DFT results

| Compound | Case | Theory | Remark | Rh 3d5/2 binding energy (referenced to the Fermi level, calibrated to one measured line) [eV] | Rh 3d5/2 chemical shift referenced to the substrate's own Rh 3d5/2 line [eV] | Rh 3d5/2 core-level shift excluding final-state screening, relative to the same line of the substrate [eV] | Final-state (screening) contribution to the Rh 3d5/2 binding energy shift from the substrate line [eV] |
|---|---|---|---|---|---|---|---|
| clean Rh(111) | surface Rh atom (bonded to 9 Rh, and to Al of the adsorbate; level with the adsorbate-free surface's top heavy atom) beside intact adsorbed AlMe3, at a coverage of 1.01/nm² | r²SCAN ΔSCF on r²SCAN+rVV10 geometries | its lab check passed, but had no case like this | 306.82 | -0.40 | -0.54 | 0.14 |